Computed values

eitelite Na2MgC2O6 was studied in WC, where its calculated VBM–CBM gap equals 4.43 eV.
A (1 0 0)-oriented surface of orthorhombic lithium gallium disulfide (space group Pmn21) (5.7 Å slab) was studied in HSE06@PBE, where its calculated VBM–CBM gap equals 3.26 eV. Experimentally, bulk LiGaS2 (Pna21) has a band gap of 4.15 eV.